A platinum–tin defect pair (Pt(Si)–Sn(Si)) in silicon (N↑ − N↓ equivalent to 1 μB at q = +1 and 0 μB at q = 0) was studied in HISS + one-dimensional multiphonon theory with HSE06 coupling (remark: the spin is unsure; from an extrapolated curve; such values missed their lab check badly, and real capture can be far faster), where its direct nonradiative multiphonon hole capture cross section at T = 300 K, initial charge state 0 equals 1.4e-16 cm².

Within DD-r2SCAN + one-dimensional multiphonon theory with HSE06 coupling, a ruthenium-on-hafnium substitution in monoclinic hafnium dioxide (N↑ − N↓ equivalent to 1 μB at q = -1 and 0 μB at q = -2) (remark: depends on where the coupling is taken; such values missed their lab check badly, and real capture can be far faster) is found to have a direct nonradiative multiphonon electron capture cross section at T = 300 K, initial charge state -1 of 1.9e-24 cm².

Within HSE06 + one-dimensional multiphonon theory, Ir on Si's site in beta-Si3N4 [P63/m] (net spin 1 μB at charge 0 and 2 μB at charge -1) (remark: the spin is unsure; from an extrapolated curve; other routes probably dominate; such values missed their lab check badly, and real capture can be far faster) is found to have a direct nonradiative multiphonon hole capture cross section at T = 300 K, initial charge state -1 of 1e-22 cm², a direct nonradiative multiphonon hole capture cross section at T = 150 K, initial charge state -1 of 6e-23 cm², a direct nonradiative multiphonon hole capture cross section at T = 450 K, initial charge state -1 of 3.7e-22 cm², a nonradiative hole capture coefficient at 300 K, direct multiphonon emission, for a centre initially in charge state -1 of 1.2e-15 cm³/s and an E_a(σ_p) near 300 K, q = -1 before capture of 0.06 eV.

Cl on C's site next to a vacancy of C in 4H-SiC [P63mc] (on the hexagonal site of C and the hexagonal site of C, net spin 1 μB at charge +2 and 0 μB at charge +1, in a metastable form at charge +2) was studied in r2SCAN + one-dimensional multiphonon theory with HSE06 coupling (remark: other routes probably dominate; such values missed their lab check badly, and real capture can be far faster), where its direct nonradiative multiphonon electron capture cross section at T = 300 K, initial charge state +2 equals 3.8e-19 cm².

Within DD-r2SCAN + one-dimensional multiphonon theory with HSE06 coupling, Sn on Ga's site next to a vacancy of O in InGaZnO4 [P2/m] (with its cations ordered, on the O site with 2 Ga + 2 Zn neighbours at a mean 1.99 Å, net spin 0 μB at charge +3 and 1 μB at charge +2, in a metastable form at charge +3) (remark: one charge is never the lowest (negative U); the pair isn't bound at some charges; other routes probably dominate; the repulsion is overstated; such values missed their lab check badly, and real capture can be far faster) is found to have a direct nonradiative multiphonon hole capture cross section at T = 300 K, initial charge state +2 of 5e-23 cm².

Within DD-r2SCAN + one-dimensional multiphonon theory with HSE06 coupling, a manganese-on-gallium substitution in gallium(III) nitride (N↑ − N↓ equivalent to 2 μB at q = +2 and 3 μB at q = +1) (remark: such values missed their lab check badly, and real capture can be far faster) is found to have a direct nonradiative multiphonon hole capture cross section at T = 300 K, initial charge state +1 of 1.4e-16 cm².

A tellurium-on-oxygen substitution in beta-gallia (on O bonded to 4 Ga at 2.01 Å on average, magnetization 0 μB per cell at charge +6 and 1 μB per cell at charge +5, not the lowest-energy form at charge +5) was studied in r2SCAN + one-dimensional multiphonon theory with HSE06 coupling (remark: it has rearranged away from the named sites; the same atoms are lower as another defect; one charge is never the lowest (negative U); an unsure charge correction; from an extrapolated curve; such values missed their lab check badly, and real capture can be far faster), where its direct nonradiative multiphonon electron capture cross section at T = 300 K, initial charge state +6 equals 5.2e-14 cm².

Within r2SCAN + one-dimensional multiphonon theory with HSE06 coupling, iridium at an interstitial site in α-aluminium oxide [R3̄c, #167] (net magnetization 0 μB (q = +3), 1 μB (q = +2), metastable geometry for q = +3) (remark: the same atoms are lower as another defect; the carrier changes its orbital on the way; from an extrapolated curve; other routes probably dominate; such values missed their lab check badly, and real capture can be far faster) is found to have a direct nonradiative multiphonon electron capture cross section at T = 300 K, initial charge state +3 of 1.3e-16 cm².